Formula; System; Theory; Remark; Rh 3d5/2 core-level binding energy (CLBE, Fermi-level reference, aligned to one measured peak) [eV]; XPS chemical shift of Rh 3d5/2 from the substrate component [eV]
bare Rh(111); "surface Rh atom (bonded to 9 Rh, and to C of the adsorbate; 0.1 Å above the adsorbate-free surface's top heavy atom) beside intact adsorbed Ru(EtCp)2, coverage 1.01 per nm²"; RPBE ΔSCF on r2SCAN+rVV10 geometries; "its lab check passed, but had no case like this; partly dissociated, with a bond stretched by over 18%"; 307.03; -0.19